Calculated properties

Q: What does r2SCAN meta-GGA give for Rb2AgCuF6 (No. 225)?
A: The magnetic moment is 0.00 μ_B/atom.

Q: What does r2SCAN+rVV10 give for Cs3Au3SbAs (No. 160)?
A: The cell volume per atom is 34.3 A^3/atom.

Q: What does r2SCAN meta-GGA give for PdCuAuZn2 (No. 129) (spin polarisation off)?
A: The density is 11.73 g/cm^3, the E_coh is 3.18 eV/atom and the DOS at the Fermi level is 0.27 per eV per atom.

Task: estimate the r2SCAN+rVV10 result for ScTa2O6Br (Cmcm).
Answer: cell volume per atom 15.0 A^3/atom